First-principles data

4H-SiC [P63mc], Cl on C's site next to vanadium (V, which isn't a vacancy) on Si's site, 4H polytype, charge +1, spin 3/2, on the quasi-cubic site of C and the quasi-cubic site of Si, about Cs symmetry, nucleus: C with 4 Si at 1.86 to 1.89 Å, 6.65 Å from the atom with the most spin, mean of 2 alike
functional: DFT-HSE06
isotropic ¹³C hyperfine coupling a: 12.0 MHz
axial ¹³C hyperfine coupling b (A∥ = a + 2b): 0.43 MHz
net spin on the atom (in its Voronoi cell): 0.016 electrons
net s spin on the atom (in its PAW sphere): 0.005 electrons
net p spin on the atom (in its PAW sphere): 0.006 electrons

carbon [Fd-3m, cubic], Sb substitutional (Sb_C), charge 0, spin 1/2, about C3v symmetry, nucleus: C with 4 C at 1.52 to 1.57 Å, 2.58 Å from the atom with the most spin, mean of 3 alike
functional: DFT-HSE06
remark: the cell is far too small for this state
isotropic ¹³C hyperfine coupling a: 37.4 MHz
axial ¹³C hyperfine coupling b (A∥ = a + 2b): -0.19 MHz
net spin on the atom (in its Voronoi cell): 0.017 electrons
net s spin on the atom (in its PAW sphere): 0.004 electrons